First-principles data

LiNbO₃ in R3c, no. 161, isostructural with LiNbO₃, stretched biaxially to equal strains in the (112̄0) plane, thickness free to change / HSE06 on r2SCAN geometries (remark: not checked against measurements; in r2SCAN an instability sets in before the peak) / theoretical biaxial strength estimated at the peak-stress strain from r2SCAN: 13.0 GPa